Calculated properties

amorphous GaZnO_x (Ga/Zn = 5/1), Ga atom (bonded to 5 O; 3.85 Å from the defect) at an O vacancy with one H 2.4 Å away (charge -1; as H on metal; the missing O was bonded to 3 Ga; the metals nearest to the vacant site are Ga at 1.5 Å, Ga at 1.7 Å, Ga at 2.1 Å, Ga at 3.1 Å and Zn at 3.4 Å) by r²SCAN (remark: not checked against measurements; a learned potential made the glass; metals trap two of the electrons; without the cell's charged background, about 0.2 eV higher per unit of positive charge; with the core hole its sign may differ) -> initial-state Ga 1s binding energy relative to the average for gallium in the defect-free film -0.36 eV, initial-state Ga 1s core-level binding energy shift relative to the same atom in the defect-free structure -0.13 eV
a-InGaZnO (In:Ga:Zn = 1:4:1), Ga atom (bonded to 4 O and 1 H; to 4 O without the defect; 1.86 Å from the defect) at interstitial H (charge -1; as H on metal; nearest metals In at 1.9 Å, Ga at 1.9 Å, Zn at 2.6 Å, Ga at 2.8 Å and Zn at 3.1 Å) by r²SCAN (remark: not checked against measurements; a learned potential made the glass; usually not the lowest form at this charge; includes a lasting rearrangement of the glass; without the cell's charged background, about 0.2 eV higher per unit of positive charge; with the core hole its sign may differ) -> initial-state Ga 1s binding energy relative to the average for gallium in the defect-free film 0.18 eV, initial-state Ga 1s core-level binding energy shift relative to the same atom in the defect-free structure 0.10 eV
amorphous In-Ga oxide (In:Ga = 1:1), Ga atom (bonded to 4 O; 3.67 Å from the defect) at interstitial H (charge +1; as a hydroxyl; nearest metals Ga at 2.3 Å, Ga at 2.5 Å, In at 2.7 Å, In at 2.8 Å and Ga at 3.3 Å) by r²SCAN (remark: not checked against measurements; a learned potential made the glass; includes a lasting rearrangement of the glass; without the cell's charged background, about 0.2 eV higher per unit of positive charge; with the core hole its sign may differ) -> initial-state Ga 1s binding energy relative to the average for gallium in the defect-free film -0.24 eV, initial-state Ga 1s core-level binding energy shift relative to the same atom in the defect-free structure -0.09 eV
a-Ga2O3, Ga atom (bonded to 5 O; to 4 O without the defect; 3.41 Å from the defect) at an O vacancy (charge +2; the missing O was bonded to 3 Ga; nearest metals Ga at 1.8 Å, Ga at 2.1 Å, Ga at 2.4 Å, Ga at 2.8 Å and Ga at 3.3 Å) by r²SCAN (remark: not checked against measurements; a learned potential made the glass; the structure isn't a minimum in HSE06; includes a lasting rearrangement of the glass; without the cell's charged background, about 0.2 eV higher per unit of positive charge; with the core hole its sign may differ) -> initial-state Ga 1s binding energy relative to the average for gallium in the defect-free film -0.24 eV, initial-state Ga 1s core-level binding energy shift relative to the same atom in the defect-free structure -0.30 eV